Calculated properties

Crystal, System, Method, Energy relative to the unstrained cell [meV/atom], "Mean in-plane stress, positive in tension [GPa]"
HT-lithium cobalt dioxide, (10-10) plane strained biaxially by -3%, PET-OMAD-S+D3(BJ) (machine-learned potential), 16.33, -11.68